First-principles data

Calculations on the Si-I(111) surface (6.3-Å-thick slab passivated with hydrogen) with DFT (PBE) yield an ionization potential of 4.9 eV. Calculations on a 2D sheet of Mo4Te5Se3 with DFT (PBE) (remark: doubtful) yield an ionization potential of 5.1 eV. Calculations on the TaNbAsP(010) surface (space group Imm2, #44) (thickness t = 3.4 Å) with optB88-vdW yield an electron affinity of 5.1 eV. With DFT (PBEsol), we obtain for Mn3MgC (space group Pm-3m, #221) a density of states within about 0.4 eV of the Fermi level of 0.912 states/eV per atom, a spin polarisation near the Fermi level of -25.44 %, an elastic constant C11 of 230.9 GPa, an elastic constant C44 of 60.45 GPa and a largest spin moment on one atom of 1.845 μB. Calculations on the FeIrAl2(110) surface (space group Fm-3m, #225) (thickness t = 6.2 Å) with PET-OMat-S (machine-learned potential) yield a surface energy of 1.9 J/m2. Calculations on the (11-20) surface of CoAgCu (space group P3m1) (6.6 Å film) with r2SCAN meta-GGA (remark: not the ground state) yield a density of states within about 0.2 eV of the Fermi level of 0.473 states/eV per atom, a spin polarisation near the Fermi level of -43.84 % and a largest spin moment on one atom of 2.022 μB. With PET-OMat-S+D3(BJ) (machine-learned potential), we obtain for Si substituting for Sb (next to 3 Se and 3 Te) in Sb2SeTe2 (space group R3m) (1 in 14) a substitution energy of 0.4 eV. With PBE+rVV10L, we obtain for a 2D sheet of Hf2SSe2Te (space group Pm, #6) (N = 2 layers) (remark: doubtful) a work function of 4.9 eV. With PET-OMat-S (machine-learned potential), we obtain for Sc4Fe3CoRh4 (space group P2/m, #10) a bulk modulus of 116 GPa. With r2SCAN meta-GGA, we obtain for the (0001) surface of hcp Ru (space group P63/mmc) (6.4 Å film) a density of states within about 0.2 eV of the Fermi level of 0.864 states/eV per atom. Calculations on the (010) surface of Ir3Rh (space group C2/m) (5.4 Å film) with DFT-LDA (remark: doubtful: it includes the strain energy of another functional's geometry) yield a surface energy of 3.9 J/m2. With PBE0@PBE, we obtain for a (110) film of SiO2 (about 12 Å thick) a calculated smallest direct gap of 6.667 eV. With DFT (PBE), we obtain for S substituting for N in ZrNbN2 (space group P-6m2) (1 in 18) a substitution energy of 2.5 eV. With DFT-LDA, we obtain for the TiAg(100) surface (space group P4/nmm, #129) (thickness t = 8.5 Å) a surface energy of 2.0 J/m2. Calculations on the NaC(110) surface (space group I41/acd, #142) (thickness t = 4.8 Å) with LAK (remark: doubtful: it includes the strain energy of another functional's geometry) yield a surface energy of 0.5 J/m2. With HSE06+D3(BJ)-ATM, we obtain for a neutral missing O atom (v_O) (site 6 of 8) in Mg2InAl3O8 (space group Cm, #8) (56-atom supercell) a calculated widest gap near the Fermi level of 2.636 eV and a calculated gap between filled and empty levels of 2.636 eV. Calculations on CdZnSSe (space group P3m1) with DFT (PBE) yield a lattice constant a of 4.120 Å, a lattice constant c of 6.759 Å, a density of 4.827 g/cm³, a mean distance to the nearest neighbour of 2.442 Å and a shortest distance between two atoms of 2.354 Å. Calculations on MoWSi4 (space group Cmmm) with DFT (PBEsol) yield a shear modulus (Hill average) of 195.3 GPa, a Young's modulus (Hill average) of 455.2 GPa, a Poisson's ratio (Hill average) of 0.165, a longitudinal speed of sound in a polycrystal of 7.735 km/s, a transverse speed of sound in a polycrystal of 4.899 km/s and an elastic Debye temperature of 676.6 K. Calculations on TiGe2O6 (space group C2, #5) with DFT (PBE) yield a volume of 16 Å³/atom. With MACE-MPA-0 (machine-learned potential), we obtain for a neutral missing N atom (v_N) in HfN (space group P63/mmc, #194) (-3% biaxial (0001) strain, 36-atom supercell, Hf-rich conditions) a formation energy of -0.1 eV. Calculations on a neutral N-on-Br antisite (N_Br) in α-HfNBr (24-atom supercell) with PBE+D3(BJ) yield a net spin moment of the cell of 2 μB. Calculations on a P substitutional on C (P_C) (site 1 of 3) in moissanite-6H (SiC) (1 in every 24 substituted) with PBE0 yield a calculated widest gap near the Fermi level of 2.014 eV and a calculated gap between filled and empty levels of 0.000 eV. Experimentally, undoped SiC (6H, P63mc) has a band gap of 3.0 eV (300 K). With r²SCAN+D3(BJ), we obtain for a neutral P-on-S antisite (P_S) in BPS4 (space group I222, #23) ((001)-oriented, in-plane biaxial strain of +2.4%, supercell size 36 atoms) a net spin moment of the cell of 1 μB and a largest spin moment on one atom of 0.293 μB. Calculations on the rock salt ScSb(001) surface (thickness t = 8.8 Å) with WC yield a density of states within about 0.2 eV of the Fermi level of 0.185 states/eV per atom. With DFT (PBEsol), we obtain for the (001) surface of MnP-type NiSi (space group Pnma) (11.2 Å film) a work function of 4.5 eV. In experiments on NiSi (Pnma), the work function is 4.82 eV. Calculations on a Cu substitutional on Zn (Cu_Zn) in MgCdZnO3 (space group P3m1, #156) (1 in every 4 substituted) with r2SCAN meta-GGA yield a calculated widest gap near the Fermi level of 0.942 eV and a calculated gap between filled and empty levels of 0.942 eV. Calculations on a sheet of BiSbTe3 (space group P2/m) (1 layer) with optB88-vdW (remark: doubtful: it includes the strain energy of another functional's geometry) yield a formation energy of -0.1 eV/atom. Calculations on ScInN2 (space group P4/mmm, #123) with SevenNet-0 (machine-learned potential) yield a lowest optical phonon at the zone centre (negative if imaginary) of 152.8 cm⁻¹. Calculations on Zn2SnGeP4 (space group I-4, #82) with HSE06@PBE yield a calculated band gap of 1.8 eV. Calculations on GeSSe (space group Cc, #9) with DFT (PBEsol) yield a lattice constant a of 8.037 Å, a lattice constant b of 8.108 Å, a lattice constant c of 6.046 Å and a β of the conventional cell of 129.9 °. With DFT (PBEsol), we obtain for the corundum-type Ti2O3(10-11) surface (space group R-3c, #167) (thickness t = 4.2 Å) a mean distance to the nearest neighbour of 1.865 Å, a distance between the film's outermost nuclei of 3.423 Å and a shortest distance between two atoms of 1.822 Å. With DFT (PBEsol), we obtain for a (11-20) film of LuLa (about 11 Å thick, with Ca for the outermost La) a density of states within about 0.2 eV of the Fermi level of 1.525 states/eV per atom.